Calculated properties

the Σ7 (321)[-111] symmetric tilt grain boundary in fcc Cu (tensile loading along the GB normal, 0 K, lateral cell constrained, 50 sites, minimum in-plane width 4.4 Å, GBs 12 Å apart, E_cut = 450 eV, strain referred to the clean bicrystal length) was studied in r²SCAN (remark: not fully relaxed), where its largest interstitial hole radius at 15% strain, measured to the nearest atom centre equals 2.9 Å and its largest lateral slip between neighbouring atoms at 15% strain equals 1.3 Å.